Formula, Case, Method, Remark, Result
amorphous InGaZnO4 (cooled at 3 K/ps), "O vacancy holding one H (charge 0; as H on metal; the missing O was bonded to 1 In, 1 Ga and 1 Zn; nearest metals Zn at 1.7 Å, In at 2.0 Å, Ga at 2.4 Å, Ga at 3.4 Å and Ga at 3.6 Å)", HSE06 on r²SCAN geometries, not checked against measurements; a learned potential made the glass; this form is never the stable one in HSE06, "second-moment width √M2 of the full In, Ga and H ESR hyperfine envelope 256.0 mT; standard deviation σ of the entire In, Ga and H hyperfine pattern in ESR after removing the nucleus with the largest contribution 30.0 mT; normalized participation ratio of the spin density (~170-atom cell) 0.048"
amorphous Ga-Zn oxide (Ga:Zn = 5:1), "O vacancy holding one H (charge 0; as H on metal; the missing O was bonded to 3 Ga; nearest metals Ga at 1.6 Å, Ga at 1.8 Å, Ga at 2.3 Å, Ga at 3.4 Å and Ga at 3.5 Å)", DFT (r2SCAN), not checked against measurements; a learned potential made the glass; this form is never the stable one in HSE06, "second-moment width √M2 of the full In, Ga and H ESR hyperfine envelope 159.3 mT; standard deviation σ of the entire In, Ga and H hyperfine pattern in ESR after removing the nucleus with the largest contribution 9.6 mT; normalized participation ratio of the spin density (~170-atom cell) 0.020"
amorphous form of Ga2O3, "interstitial H (charge 0; as a hydroxyl; nearest metals Ga at 2.4 Å, Ga at 2.6 Å, Ga at 2.6 Å, Ga at 3.2 Å and Ga at 3.2 Å)", DFT (r2SCAN), not checked against measurements; a learned potential made the glass; this form is never the stable one in HSE06, "second-moment width √M2 of the full In, Ga and H ESR hyperfine envelope 96.3 mT; standard deviation σ of the entire In, Ga and H hyperfine pattern in ESR after removing the nucleus with the largest contribution 12.2 mT; normalized participation ratio of the spin density (~180-atom cell) 0.029"